Y₄AgZn (P4/mmm) by GGA-PBEsol => formation energy from the elements -0.2 eV per atom
HfTa2W3 (Cmm2) by optPBE-vdW => formation energy from the elements 0.0 eV per atom